First-principles data

a-InGaZnO₄ (cooling rate 270 K/ps), Zn atom (bonded to 4 O; 3.60 Å from the defect) at interstitial H (charge -1; as a hydroxyl; nearest metals Zn at 2.4 Å, Zn at 2.5 Å, In at 2.7 Å, In at 2.8 Å and Ga at 3.2 Å) / r²SCAN (remark: not checked against measurements; a learned potential made the glass; metals trap two of the electrons, and in HSE06 such forms are almost never as stable as charge +1; without the cell's charged background, about 0.2 eV higher per unit of positive charge; with the core hole its sign may differ) / Zn 1s XPS binding energy shift (initial-state approximation) referenced to the mean of all Zn sites in the defect-free film -0.13 eV / Zn 1s binding energy shift in the initial-state approximation, relative to the same atom without the defect -0.14 eV
layered hexagonal (held flat) AlN with Hf on 4.17% of the cation sites and C on 4.17% of the anion sites, stress-free, one quasi-random Al46Hf2C2N46 cell / r²SCAN (remark: the same calculation in HSE06 missed its lab check) / calculated energy band gap (counting any defect levels) 3.73 eV
bond scission of adsorbed BH₂F that gives BH₂* and F* on molybdenum (111) / harmonic transition-state theory on r2SCAN+rVV10//rev-vdW-DF2 (remark: the same calculation in rev-vdW-DF2 missed its lab check on barriers) / log10 of the rate constant of the forward reaction in s⁻¹ at 200 °C 12.0 / log10 of the rate constant of the forward reaction in s⁻¹ at 300 °C 12.2 / log10 of the rate constant of the forward reaction in s⁻¹ at 400 °C 12.3 / log10 kb (s⁻¹ per site, unit coverages) at 300 °C 5.9 / log10 γ at 300 °C, γ = reaction probability per gas-surface collision 0.0
the aqueous oxidation of the Ge-H bond of GeH3-H by HO2⁻, 3 further explicit waters, etchant at 1 mol/L, one-step oxidation / B3LYP-D4/C-PCM (remark: this method missed its lab check; ωB97M-V's barriers for Ge and SiGe are far above those from measured etch rates) / Gibbs free energy at 25 °C of the upper point relative to the lower point (points taken from the ωB97M-V barrier) 110.5 kJ/mol
amorphous phase of Ta₃₉Al₁₄N₄₇, non-spin-polarized DFT, bonding tolerance of 0.45 Å on the covalent radii sum / r²SCAN (remark: a learned potential made the glass) / mean number of N neighbours of Ta 4.42 / average number of Ta neighbors around Ta 8.30
aqueous cleavage of the Ge-Ge bond of GeH3-GeH3 (a cluster model of germanium) by HF, 3 additional explicit water molecules, 1 M etchant, direct pathway without adduct formation / LC-ωPBE-D3(BJ)/SMD//B3LYP-D4 (remark: this method missed its lab check; a structure keeps a stray imaginary mode) / relative Gibbs energy of the post-reaction complex (25 °C, separated reactants as zero) 29.7 kJ/mol
the gas-phase ion-pair formation e⁻ + HfCp2(OH)2 → HfCp2(OH)⁺ + OH⁻ + e⁻ / PBE0-D3(BJ)//ωB97X-D3(BJ) (remark: not checked against measurements) / reaction threshold energy from thermochemistry at 0 K 8.58 eV
H2O impurity (one molecule, intact or as two OH) in amorphous 2:1:2 In-Ga-Zn oxide, charge 0, as two hydroxyls, with O bonded to In at 2.10 Å, In at 2.12 Å, and O bonded to Zn at 2.06 Å, Zn at 2.16 Å, In at 2.32 Å / r²SCAN (remark: a learned potential made the glass) / maximum harmonic wavenumber ν̃_max of the defect atoms, host held fixed 3534 cm⁻¹ / average net Bader charge on that O -1.27 e
NbNiAs (space group Pnma), relaxed using the r2SCAN functional, b the shortest axis and c the longest / GGA-PBEsol / resistivity–mean free path product for transport along a, constant-λ approximation 45.0 ×10⁻¹⁶ Ω m² / ρλ along the b axis at constant λ 50.5 ×10⁻¹⁶ Ω m² / c-axis ρ₀λ figure of merit in the constant-mean-free-path approximation 43.4 ×10⁻¹⁶ Ω m² / resistivity scaling figure of merit ρλ (constant-λ approximation, from orientation-averaged σ) 46.1 ×10⁻¹⁶ Ω m²
the gas-phase dissociative electron attachment e⁻ + Mg(iPr)Cl → MgCl + iPr⁻ / B2GP-PLYP-D3(BJ)//ωB97X-D3(BJ) (remark: not checked against measurements) / reaction threshold energy from thermochemistry at 0 K 2.46 eV
Rh(cyclo[CH2CH2CHCHCH2CHCHCH])(EtCp) adsorbed on Rh(211) / rev-vdW-DF2 (remark: some starts fell apart, so it may be short-lived) / shortest Rh_ads–Rh_surf distance 2.63 angstrom / shortest adsorbate-to-substrate C–Rh bond distance 2.05 angstrom / longest carbon-carbon bond length in the adsorbate 1.54 angstrom / longest rhodium-carbon bond length in the adsorbate 2.23 angstrom
gas-phase reaction TiCl(NMe2)3 → Ti(NMe2)3 + Cl / PBE0-D3(BJ) / ΔH_diss(298 K) of the bond 472.7 kJ/mol / entropy of reaction, ΔS_rxn (T = 298 K, P = 1 bar) 140 J/(mol K)
Ce-doped m-HfO₂ (P21/c), 6.25 cat% Ce, εxx = εyy = -2% referred to the polar phase's (001) plane, this phase's own lowest-energy orientation, one SQS realization, Hf₃₀Ce₂O₆₄ / r2SCAN+rVV10 / average effective coordination number of Ce 6.6 / average bond length of Ce 2.226 angstrom / average effective coordination number of Hf 6.7 / average bond length of Hf 2.110 angstrom / average effective coordination number of O 3.4 / average bond length of O 2.115 angstrom
NiSi (nickel monosilicide) (space group Pnma), substitutional Pt-Pt pair on Ni sites, structure type: MnP, supercell: 96 sites, pair distance: 2.82 Å, site-to-site distance: 2.69 Å, shared host neighbors: 2 / r²SCAN (remark: not checked against measurements) / binding energy Eb (positive values indicate an attractive interaction) -0.028 eV
amorphous oxide with a metal composition of In:Ga:Zn = 1:2:1, O atom (bonded to 2 In and 1 Ga; 3.70 Å from the defect) at an O vacancy (charge +2; the missing O was bonded to 2 In and 1 Ga; nearest metals In at 2.4 Å, Ga at 2.6 Å, Ga at 2.8 Å, In at 3.0 Å and Ga at 3.2 Å) / LAK on r2SCAN geometries (remark: such values missed their lab check; a learned potential made the glass) / NQCC C_Q for ¹⁷O 3.84 MHz
B1 magnesium monoxide, C substituting for O, charge 0, spin 1, about D3d symmetry, nucleus: Mg with 5 O at 2.04 to 2.14 Å and 1 C at 2.18 Å, 2.18 Å from the atom with the most spin, mean of 6 alike / HSE (remark: the isotropic part lacks core polarization) / ²⁵Mg HFC principal component Aii (smallest in magnitude) -3.02 MHz / ²⁵Mg A-tensor eigenvalue ranked second by absolute value -3.13 MHz / largest-magnitude ²⁵Mg A-tensor eigenvalue -6.12 MHz
α-cristobalite SiO₂(101) surface with 4.9 single silanol groups per nm², Si atom (in C4H13N2Si; bonded to H and 2 N, and to O of the surface) of the adsorbed product of the step O-H* + SiH(NMe2)3 → O-SiH(NMe2)2* + HNMe2, coverage = 0.61/nm2 / PBEsol ΔSCF on r2SCAN+rVV10 geometries (remark: not checked against measurements; the product may have lower forms) / core-level Si 2p3/2 binding-energy shift (relative to Si bonded to H and 3 N in gaseous SiH(NMe2)3) 1.08 eV
adsorbed SiClF on Si-terminated Mo₃Si(110) / rev-vdW-DF2 / shortest Si_ads–Si_surf distance 2.37 angstrom / shortest adsorbate-to-substrate Si–Mo bond distance 2.44 angstrom / shortest adsorbate-to-substrate Cl–Mo bond distance 2.70 angstrom / r(F–Si) within the adsorbate 1.61 angstrom / r(Si–Cl) within the adsorbate 2.19 angstrom
clean Ge(100)-p(2×2) surface with asymmetric dimers, surface Ge atom (bonded to 3 Ge, and to C of the adsorbate; 0.6 Å below the adsorbate-free surface's top heavy atom) beside reacted Mo(CO)6 (split into C5MoO5 (on Ge) and CO (on Ge)), coverage = 0.78/nm2 / PBEsol ΔSCF on r2SCAN+rVV10 geometries (remark: its lab check passed, but had no case like this; a 3p hole stands in for the 3d one; other products may be lower) / Ge 3d5/2 core ionization energy (relative to the vacuum level of the surface with no adsorbate, calibrated using one experimental peak) 34.36 eV / EB(Ge 3d5/2) − EB(substrate Ge 3d5/2) 0.53 eV
AlN(10-10), with one OH on each top Al and one H on each top N, after adsorbing 1.1 HCl per nm², reaction HCl(g) → HCl(surface, split or whole), surface unit cell of 0.93 nm² / r2SCAN+rVV10 (remark: not checked against measurements; the starting surface has a lower form) / integral reaction energy at this coverage, averaged from zero coverage -0.82 eV
amorphous indium gallium oxide (In:Ga = 2:1 in atomic ratio) with interstitial hydrogen / HSE (remark: a learned potential made the glass; not checked against measurements; the RPA puts such levels lower in energy; some of its traps are shallow in r2SCAN, and may ionise in a larger cell) / site-to-site standard deviation of the +1/-1 thermodynamic transition level 0.24 eV / site-to-site standard deviation of the +1/-1 thermodynamic transition level, allowing any energy-lowering hop in each charge state 0.23 eV
hydrogenated amorphous silicon nitride (SiN:H) with 20% H (modelled as Si44N62H26), reaction Si-N + CH3OH → Si-OCH3 + H-N of one molecule with one Si-N bond, at one 1.76 Å bond picked as typical, with the attacked Si bonded to 4 N, and the leaving N to 3 Si at angles of 120° and 122° to the bond / r2SCAN on r2SCAN+rVV10 geometries (remark: the same calculation in r2SCAN+rVV10 missed its lab check on reaction energies; the glass is a bond-switching model; the attacked bond doesn't fully break; includes a lasting rearrangement of the glass) / reaction energy ΔE referenced to the isolated molecule and the bare glass, negative if favorable 2.78 eV
β-Si3N4(0001) with 6.0 NH2 and 6.0 NH per nm², C atom (bonded to 3 H and In; one of 3 alike) of intact adsorbed InMe3, coverage 0.67 per nm² / HSE06 ΔSCF on r2SCAN+rVV10 geometries (remark: its lab check passed, but had no case like this) / C 1s core ionization energy (relative to the vacuum level of the surface with no adsorbate, calibrated using one experimental peak) 287.20 eV
4H-carborundum (space group P6₃mc), vacancy–vacancy defect pair (V_Si–V_Si), both defect sites at hexagonal (h) Si positions, net magnetization 6 μB in charge state -2 and 5 μB in charge state -3, with charge state -2 in a metastable structure / r²SCAN (remark: the same atoms are lower as another defect; the spin is unsure; the pair isn't bound at some charges; this method missed its lab check) / (2-/3-) thermodynamic transition level above the valence band edge 1.67 eV / (2-/3-) thermodynamic transition level below the conduction band edge 0.94 eV